Compound	Space group	System	Method	Remark	Result
ZrBr4	P2/c	-	rev-vdW-DF2	has imaginary modes	volume 32.9 Å³/atom
bare Ru(0001)	-	reaction Hf(NEtMe)4 → C12H31HfN4* + H* (by C-H scission; Hf(NEtMe)4 = tetrakis(ethylmethylamido)hafnium) at a full inhibitor layer of pyridine (bound by pyridine → pyridine*; 2.5 per nm²), 1.57 nm² cell	r2SCAN+rVV10	the inhibitors move aside, over an unknown barrier	reacting C-H distance at the transition state 1.61 Å; reacting H-Ru distance at the transition state 1.74 Å; reacting C-Ru distance at the transition state 3.16 Å
clean Ag(111) single-crystal surface	-	ordered monolayer of the phosphonic acid C12H27O3P (R-PO(OH)2 → RPO3H* + ½ H2, R = dodecyl), 3.47 molecules/nm², 1 per cell	optB88-vdW on rev-vdW-DF2 geometries	this kind of calculation missed its lab check; such changes were mostly too negative; noisy by about 0.05 eV	change in work function on coating -0.57 eV
gas-phase reaction AlHF2 → AlF + HF	-	-	rev-vdW-DF2//PBE0-D3(BJ)	the same calculation in ωB97M-V missed its lab check on main-group barriers	activation enthalpy at 298 K (one step) 272.0 kJ/mol
hydroxyl-covered (0001) face of alpha-Al₂O₃ bearing 15.3 bridged OH groups per square nanometre	-	F atom (in F4HMoO; bonded to Mo; accepting an H bond from O; one of 3 alike) of the adsorbed product of the step O-MoF5* + H2O → O-MoF4(OH)* + HF (earlier: MoF6 binds at O-H and loses F as HF), adsorbate coverage of 0.73 per nm²	r2SCAN ΔSCF on r2SCAN+rVV10 geometries	its lab check passed, but had no case like this; the product may have lower forms; less sure, as electrons probably drifted into a level that the hole pulls down	core-level F 1s binding energy (from the vacuum level of the adsorbate-free surface, calibrated to one measured line) 689.51 eV
bare (001) face of GaAs with the β-type centered (4×4) reconstruction	-	reaction AsH3(g) → AsH2* + H* (dissociative adsorption) at the two atoms of one dimer (bare As and bare As), at the center dimer of a dimer block, 1.28 nm² supercell	r2SCAN+rVV10	-	zero-point correction to the activation barrier (from the adsorbed state) -0.06 eV; zero-point correction to the transition-state energy (relative to the separated reactants) -0.03 eV; zero-point correction to the adsorption energy before reaction 0.03 eV
peroxide-type STH defect (q = +2) in a-In₂O₃	-	localized within a few Å of an O site at the valence band maximum, originally coordinated by three In at 2.09, 2.15 and 2.25 Å	HSE	a learned potential made the glass; not checked against measurements, and a related check on crystals missed; one site in one model	transition level below conduction band (+2/0) 1.04 eV; transition level above valence band (+2/0) 1.09 eV
S in place of Ru at the RuAl(110) / 3C-SiC(111) (Si-terminated) coincidence interface	-	solute coverage 1 atom per 1.64 nm², 13:20 coincidence cell, 16.1° rotation, SiC strained 0.8% and -1.3%	r²SCAN	not checked against measurements; an idealized interface, with no sites tried inside the SiC; the host has moments that may be an artifact	free-surface segregation energy from a substitutional site in bulk RuAl (negative if bound) (solute on the RuAl fracture surface) -2.82 eV
the aqueous cleavage of the Si-N bond of Si(NH2)3-NHSiH3 (a cluster model of silicon nitride) by HO2⁻ (keeping its O-O bond)	-	3 further explicit waters, etchant at 1 mol/L, associative path	ωB97M-V/SMD//B3LYP-D4	this method missed its lab check; ωB97M-V's Si-N barriers are far below those from measured etch rates	Gibbs energy barrier at 25 °C (largest rise from the reactants or any minimum reached first) 62.7 kJ/mol; log10 of the Eyring rate per bond in s⁻¹ (25 °C, 1 mol/L of etchant) 1.8; log10 of the second-order Eyring rate constant per bond in L mol⁻¹ s⁻¹ (25 °C, dilute limit) 1.8
aqueous half-reaction [Au(OH)3(H2O)] + 2 H⁺ + 2 e⁻ ⇌ [Au(OH)(H2O)] + 2 H2O	-	-	r2SCAN-D4/SMD//B3LYP-D4 with no outer waters	the same calculation in ωB97M-V/SMD missed its lab check; the method's mean absolute error on like measurements is 0.26 V	standard reduction potential vs SHE 1.04 V
gaseous PtO	-	name: platinum monoxide	ωB97X-D3(BJ)	-	Hirshfeld charge on the Pt atom 0.20 e; Hirshfeld charge on the O atom -0.20 e; Hirshfeld spin population on the Pt atom 1.05; Hirshfeld spin population on the O atom 0.95
monoclinic zirconia	No. 14	substitutional C on the O site (CO), charge +3, spin 1/2, on the O site with 3 Zr at a mean 2.09 Å, about C1 symmetry, nucleus: Zr with 6 O at 2.06 to 2.21 Å and 1 C at 2.33 Å, 2.33 Å from the atom with the most spin	HSE	-	net f spin on the atom (in its PAW sphere) 0.002 electrons
gas-phase dissociative electron attachment e⁻ + AuMe(CNMe) → Au(CNMe) + CH3⁻	-	CNMe: methyl isocyanide	B2GP-PLYP-D3(BJ)//ωB97X-D3(BJ)	not checked against measurements	thermochemical threshold energy at 0 K 3.55 eV
α-cristobalite SiO₂(101) with a surface fluorine density of 4.9 nm⁻²	-	etch step (*O)3SiF + CF4(g) → (*O)2SiF2 + *OCF3 (CF4 breaking the Si-O back bond), 1.63 nm² supercell	HSE06-D3(BJ)//r2SCAN+rVV10 with a CCSD(T) cluster correction	r2SCAN+rVV10 missed its lab check on barriers	activation barrier (from the adsorbed state) 3.85 eV; transition-state energy (relative to the separated reactants) 3.69 eV; reverse barrier 3.14 eV; overall barrier (largest rise from any state to a later one) 3.85 eV
amorphous indium gallium zinc oxide with an atomic ratio of In:Ga:Zn = 10:1:1	-	In atom (bonded to 6 O at 2.08 to 2.52 Å), undefected host, quenched structure no. 3	LAK on r2SCAN geometries	such values missed their lab check, which had only other elements; a learned potential made the glass	quadrupole coupling C_Q of ¹¹⁵In -232 MHz
Ta₂O₅ (amorphous)	-	reaction Ta-O + H2O → Ta-OH + H-O of one molecule with one Ta-O bond, single site chosen for a low-energy product: bond length 1.92 Å, Ta under attack with 6 O neighbors, departing O with 2 Ta neighbors and a bond angle of 143°	PBE0-D3(BJ) on r2SCAN+rVV10 geometries	barely checked against measurements; a learned potential made the glass; probably about 0.2 eV too low, to judge by coupled cluster on molecules; the search is unsure in glasses with a metal; the attacked bond doesn't fully break	transition-state energy (relative to the free gas and the empty glass) 0.39 eV
diamond cubic silicon	-	Au at a substitutional site neighboring Sb at a substitutional site (AuSi–SbSi), N↑ − N↓ equivalent to 1 μB at q = +1 and 2 μB at q = 0	DD-r2SCAN	the spin is unsure; from an extrapolated curve; such barriers missed their lab check, and real ones can be far lower	classical capture barrier from the configuration-coordinate curves (electron capture at charge +1) 1.52 eV; classical capture barrier from the configuration-coordinate curves (hole capture at charge 0) 0.09 eV
2-atom Ta cluster on TiN(111) capped by 1 ML O occupying the N sites of the following layer	-	unreacted adsorbed state	RPBE	the same calculation in r2SCAN+rVV10 missed its lab check; rests on an intact structure that is metastable against reacting with the surface; its magnetic state differs between methods; an idealized termination	energy of the heaped or upright form less the flat-lying form 0.81 eV
gas-phase electron–MoH₂F₃ collision process yielding the MoHF₃⁺ fragment ion, a neutral H atom and 2 free electrons	-	-	ωB97M-V//ωB97X-D3(BJ)	not checked against measurements	thermochemical threshold energy at 0 K 11.28 eV
hydrogenated a-SiCN containing 39 atom % H (Si₃₆N₂₂C₂₈H₅₄ supercell)	-	reaction Si-CH3 + CH3OH → Si-OCH3 + CH4 of one molecule with one Si-CH3 bond, a single 1.86 Å bond, picked for its low TS energy, between the attacked Si (bound to 2 N, 2 C) and the leaving C (bound to 3 H, 1 Si, angles to the bond 110°, 111°, 112°)	PBE0-D3(BJ) on r2SCAN+rVV10 geometries	the glass is a bond-switching model	computed gap of the cell at Γ (before the molecule comes) 5.39 eV; computed gap of the cell at Γ (with the molecule beside it, before it reacts) 5.47 eV; computed gap of the cell at Γ (at the transition state) 5.37 eV; computed gap of the cell at Γ (in the product) 5.41 eV
bare Pt(111)	-	one impact of a neutral 14.3 eV Xe atom, incident at 45° from the normal, on a line that passes 0.94 Å from Pt at the top and 1.90 Å from Pt at the top, slab at 0 K, depths below the host's highest atom, negative above it	r2SCAN molecular dynamics	one trajectory, not a mean	kinetic energy of the projectile (at 1.3 fs) 14.37 eV; kinetic energy of the projectile (at 16.5 fs) 14.40 eV; kinetic energy of the projectile (at 30.6 fs) 14.43 eV; kinetic energy of the projectile (at 44.7 fs) 14.32 eV; kinetic energy of the projectile (at 59 fs) 13.52 eV; kinetic energy of the projectile (at 74 fs) 11.53 eV
Ta single atom on pristine GaS monolayer, free-standing	-	-	r2SCAN+rVV10	not checked against measurements; a trap on the path costs more to leave	barrier to pass through the sheet from where it lands 0.08 eV
wurtzite ZnO co-doped with Li (4.17% of cation sites) and Al (4.17% of cation sites)	-	zero pressure, one Zn₄₄Li₂Al₂O₄₈ SQS	r2SCAN+rVV10	-	mean Born effective charge of Zn (perpendicular to c) 2.07 e; mean Born effective charge of Zn (along c) 2.12 e; mean Born effective charge of Li (perpendicular to c) 1.03 e; mean Born effective charge of Li (along c) 1.08 e; mean Born effective charge of Al (perpendicular to c) 2.65 e; mean Born effective charge of Al (along c) 2.68 e
a-InGaZnO₄	-	O atom (bonded to 2 In and 2 Zn; 2.66 Å from the defect) at interstitial H (charge +1; as a hydroxyl; nearest metals Ga at 2.5 Å, Zn at 2.5 Å, Zn at 2.5 Å, Zn at 2.6 Å and Ga at 3.0 Å)	HSE06 on r2SCAN geometries	such values missed their lab check; a learned potential made the glass; the sign means little, as η is near 1	quadrupole coupling C_Q of ¹⁷O -3.38 MHz